Simulation summary

CaAuAs [P6$_3$mc] by PBEsol => elastic tensor component C$_{44}$ 27.66 GPa, ν (Hill average) 0.276, longitudinal wave velocity of the polycrystalline aggregate 3.729 km s⁻¹, transverse acoustic velocity v$_T$ in polycrystalline form 2.075 km s⁻¹, θ$_D$ from the mean sound velocity 246.2 K